Q: What does r2SCAN give for tetragonal NaCa2YO4 (I4/mmm)?
A: The E_ST (hole) is 0.64 eV and the energy of the self-trapped hole level above the valence band maximum is 1.71 eV.